Calculated properties

With r²SCAN with HSE06 band edges, we obtain for a carbon-for-oxygen substitution (CO) in scheelite-type MoSrO$_4$ (space group I4$_1$/a) (remark: further charges may be stable) a zero phonon line (hole capture at charge +1) of 2.93 eV, a relaxation energy (hole capture at charge +1) of 1.71 eV, an emission peak if radiative (hole capture at charge +1) of 1.23 eV and an emission width at 300 K (hole capture at charge +1) of 0.83 eV.